Formula & Space group & System & Theory & Remark & Result \\
\hline
Cu & Fm-3m & cleavage through a sheet of S on Cu sites in the (111) plane, 9.04 S per nm² or 1 per 2 primitive cells of the plane, neutral cell, cut between atomic planes 2.06 Å apart & r2SCAN meta-GGA & - & traction at a rigid opening displacement of 0.25 Å 8.44 GPa; traction at a rigid opening displacement of 0.39 Å 9.14 GPa; traction at a rigid opening displacement of 0.45 Å 9.10 GPa; traction at a rigid opening displacement of 0.65 Å 8.20 GPa; traction at a rigid opening displacement of 0.9 Å 6.72 GPa; traction at a rigid opening displacement of 1.4 Å 4.12 GPa \\
TiN & Fm$\bar{3}$m & (100) cleavage with V replacing Ti atoms at the fracture plane, 2.79 V/nm² (1 per 4 in-plane primitive cells), charge-neutral cell, cleaved between planes 2.12 Å apart, Ti and N in the outermost layer of both faces & r2SCAN meta-GGA & - & traction at a rigid opening displacement of 0.25 Å 30.1 GPa; traction at a rigid opening displacement of 0.38 Å 32.4 GPa; traction at a rigid opening displacement of 0.45 Å 32.0 GPa; traction at a rigid opening displacement of 0.65 Å 27.6 GPa; traction at a rigid opening displacement of 0.9 Å 19.8 GPa; traction at a rigid opening displacement of 1.4 Å 8.13 GPa \\
InAs & F-43m & cleavage on the (111) plane, cut between atomic planes 2.65 Å apart, with In outermost on one side and As on the other & r2SCAN meta-GGA & - & traction at a rigid opening displacement of 0.15 Å 7.01 GPa; traction at a rigid opening displacement of 0.3 Å 10.8 GPa; traction at a rigid opening displacement of 0.45 Å 12.5 GPa; traction at a rigid opening displacement of 0.6 Å 13.0 GPa; traction at a rigid opening displacement of 0.8 Å 12.7 GPa; traction at a rigid opening displacement of 1.05 Å 11.4 GPa \\
TaN & P$\bar{6}$m2 & (10$\bar{1}$0) cleavage with F replacing N atoms at the fracture plane, WC prototype, F coverage 2.95 nm⁻², i.e. 1 F per 4 primitive in-plane cells, charge-neutral supercell, cut through an interplanar gap of 1.70 Å, one face N-terminated and the other Ta-terminated & r2SCAN meta-GGA & r2SCAN probably overstates the clean faces' magnetism & traction at a rigid opening displacement of 2.2 Å 0.63 GPa \\
TiSi & Pnma & cleavage fracture on (001) planes, isotypic with FeB, axes ordered b < c < a, fracture between layers 1.28 Å apart, Ti exposed on both fracture faces & r2SCAN meta-GGA & - & traction at a rigid opening displacement of 0.15 Å 17.9 GPa; traction at a rigid opening displacement of 0.3 Å 28.0 GPa; traction at a rigid opening displacement of 0.45 Å 32.4 GPa; traction at a rigid opening displacement of 0.54 Å 33.1 GPa; traction at a rigid opening displacement of 0.6 Å 32.9 GPa; traction at a rigid opening displacement of 0.8 Å 29.4 GPa \\
Mo & Im$\bar{3}$m & (100) cleavage with Si replacing Mo atoms at the fracture plane, Si areal density 2.52 nm⁻², i.e. 1 per 4 in-plane primitive cells, uncharged cell, interlayer spacing 1.58 Å at the cut & r2SCAN meta-GGA & r2SCAN probably overstates the clean faces' magnetism & traction at a rigid opening displacement of 0.25 Å 30.3 GPa; traction at a rigid opening displacement of 0.45 Å 39.4 GPa; traction at a rigid opening displacement of 0.6 Å 40.9 GPa; traction at a rigid opening displacement of 0.65 Å 40.8 GPa; traction at a rigid opening displacement of 0.9 Å 37.3 GPa; traction at a rigid opening displacement of 1.4 Å 25.7 GPa \\
Rh & Fm$\bar{3}$m & brittle cleavage on a (111) plane containing an interstitial oxygen layer, O areal density 4.0 nm⁻², i.e. 1 per 4 in-plane primitive cells, uncharged cell, interlayer spacing 2.19 Å at the cut & r2SCAN meta-GGA & r2SCAN probably overstates the clean faces' magnetism & traction at a rigid opening displacement of 2.2 Å 2.56 GPa \\
CuBe & Pm$\bar{3}$m & cleavage fracture on (100) planes, fracture surfaces ending in Cu and Be layers respectively, originally 1.34 Å apart & r2SCAN meta-GGA & - & traction at a rigid opening displacement of 1.05 Å 22.1 GPa; traction at a rigid opening displacement of 1.4 Å 16.8 GPa; traction at a rigid opening displacement of 1.9 Å 10.2 GPa; traction at a rigid opening displacement of 2.6 Å 4.64 GPa; traction at a rigid opening displacement of 3.6 Å 1.18 GPa \\
Mo2C & Pbcn & cleavage on the (100) plane, ζ-Fe2N-type structure, axes a < c < b, a cut that shares one atomic plane's atoms between the two sides, with C outermost on both sides & r2SCAN meta-GGA & this cut was chosen for its relaxed work, and a flat one may break fewer bonds & traction at a rigid opening displacement of 0.15 Å 24.6 GPa; traction at a rigid opening displacement of 0.3 Å 39.5 GPa; traction at a rigid opening displacement of 0.45 Å 47.1 GPa; traction at a rigid opening displacement of 0.6 Å 49.5 GPa; traction at a rigid opening displacement of 0.8 Å 47.3 GPa; traction at a rigid opening displacement of 1.05 Å 40.2 GPa \\
HfSi2 & Cmcm & cleavage on the (100) plane, C49 structure, axes c < a < b, a cut that shares one atomic plane's atoms between the two sides, with 1 Hf and 1 Si per cell outermost on one side and 1 Hf and 3 Si per cell on the other & r2SCAN meta-GGA & r2SCAN probably overstates the clean faces' magnetism; this cut was chosen for its relaxed work, and a flat one may break fewer bonds & traction at a rigid opening displacement of 1.4 Å 16.1 GPa; traction at a rigid opening displacement of 1.9 Å 9.12 GPa; traction at a rigid opening displacement of 2.6 Å 3.77 GPa; traction at a rigid opening displacement of 3.6 Å 1.69 GPa \\
CuAu & P4/mmm & cleavage fracture on (110) planes, L1_0 structure, cleaved between layers 1.42 Å apart into Cu- and Au-terminated surfaces & r2SCAN meta-GGA & - & traction at a rigid opening displacement of 1.05 Å 14.9 GPa; traction at a rigid opening displacement of 1.4 Å 11.4 GPa; traction at a rigid opening displacement of 1.9 Å 7.05 GPa; traction at a rigid opening displacement of 2.6 Å 3.16 GPa; traction at a rigid opening displacement of 3.6 Å 0.83 GPa \\